Calculated properties

We ran SevenNet-l3i5+D3(BJ) (machine-learned potential) on Mg1 O2 Zn1 (space group P4/mmm) and found that its energy relative to the C2/m order is 3.298 meV/atom.

We ran r²SCAN+rVV10 on ScInN2 (space group P-1) (remark: doubtful: it includes the strain energy of another functional's geometry) and found that its energy relative to the C2/m order is 0.832 meV/atom.

When Pb2SSe (space group C2/c) is calculated with PBEsol0 (remark: doubtful: it includes the strain energy of another functional's geometry), the energy relative to the C2/m order is -0.005 meV/atom.

When Hf2CN (space group Cm) is calculated with revTPSS (remark: doubtful: it includes the strain energy of another functional's geometry), the energy relative to the C2/m order is -8.156 meV/atom.

When FePb2TaO6 (space group Pmna) is calculated with rSCAN (remark: not the ground state; doubtful: it includes the strain energy of another functional's geometry), the energy relative to the C2/m order is 5.969 meV/atom.

When Cd3ZnO4 (space group P-1) (Cm order) is calculated with PBE, the energy relative to the C2/m order is 0.001 meV/atom.

When Br1 Cl1 K2 (space group R-3m) is calculated with SevenNet-0+D3(BJ) (machine-learned potential), the energy relative to the C2/m order is -1.702 meV/atom.

When La1 N2 Y1 (space group P-1) is calculated with PBE, the energy relative to the C2/m order is 6.004 meV/atom.

When Pb2SeTe (space group C2/m) (R-3m order) is calculated with LAK (remark: doubtful: it includes the strain energy of another functional's geometry), the energy relative to the C2/m order is -9.763 meV/atom.

We ran LAK on Pb3 Se2 Te1 (space group C2/m) (Immm order) (remark: doubtful: it includes the strain energy of another functional's geometry) and found that its energy relative to the C2/m order is 4.146 meV/atom.

When Hf1 O6 Sr2 Zr1 (space group Pmma) is calculated with PBEsol, the energy relative to the C2/m order is 0.342 meV/atom.

When Y2Sc2InN5 (space group P1) (P1 order with 53% unlike pairs) is calculated with HSE03 (remark: doubtful: it includes the strain energy of another functional's geometry), the energy relative to the C2/m order is -0.298 meV/atom.

We ran r²SCAN+D3(BJ) on Hf3 Se8 Zr1 (space group P2/m) and found that its energy relative to the C2/m order is -0.077 meV/atom.

We ran HSE06 on Co1 Li2 O4 Ti1 (space group P1) (Cm order) (remark: doubtful: it includes the strain energy of another functional's geometry) and found that its energy relative to the C2/m order is -88.62 meV/atom.

When YScN2 (space group P2/m) is calculated with PET-MAD-S 1.6+D3(BJ) (machine-learned potential), the energy relative to the C2/m order is 34.65 meV/atom.

When Ag2InAlO4 (space group P1) is calculated with HSEsol (remark: doubtful: it includes the strain energy of another functional's geometry), the energy relative to the C2/m order is -7.001 meV/atom.

We ran TPSS on Hf1 N2 Ti1 (space group C2/m) (R-3m order) (remark: doubtful: it includes the strain energy of another functional's geometry) and found that its energy relative to the C2/m order is -0.876 meV/atom.

When Hf1 N2 Nb1 (space group P2/m) is calculated with rSCAN (remark: doubtful: it includes the strain energy of another functional's geometry), the energy relative to the C2/m order is 74.26 meV/atom.

We ran r²SCAN on In1 Sn1 (space group P4/mmm) (remark: doubtful: it includes the strain energy of another functional's geometry) and found that its energy relative to the C2/m order is 5.442 meV/atom.

When MoSeTe (space group Imm2) (Imm2 order with 55% unlike pairs) is calculated with rev-vdW-DF2, the energy relative to the C2/m order is 2.303 meV/atom.

When Pb2 S1 Te1 (space group C2/m) (R-3m order) is calculated with revPBE (remark: doubtful: it includes the strain energy of another functional's geometry), the energy relative to the C2/m order is -15.89 meV/atom.

When TiNb2N3 (space group C2/c) is calculated with PW91 (remark: doubtful: it includes the strain energy of another functional's geometry), the energy relative to the C2/m order is 6.461 meV/atom.